PBEsol predicts that the B impurity in the bcc-W Σ3(110) twist GB (Γ = 1/0.85 atoms/nm²) (remark: the same calculation in r2SCAN missed its lab check) has an impurity segregation energy at the preferred site with respect to an interstitial position in bulk W (negative = exothermic) of -1.58 eV.